First-principles data

Formula; Space group; Method; Remark; Energy relative to the I4/mmm structure [meV/atom]
Rh2Al3; P-3m1; HSE12s; doubtful: it includes the strain energy of another functional's geometry; 54.08
PdCu2Si; I-4m2; WC; doubtful: it includes the strain energy of another functional's geometry; -1.47